1. the reaction H2* + O* → OH* + H* on Ru/Si-terminated CsCl-type RuSi(110): rev-vdW-DF2 H-H distance in the transition state (breaking bond) 0.96 Å, H-O distance in the transition state (forming bond) 1.41 Å, magnitude of the transition state's imaginary frequency (rigid slab) 854 cm-1, net Bader charge on the adsorbate in the transition state -1.24 e, zero-point correction to the forward barrier -0.04 eV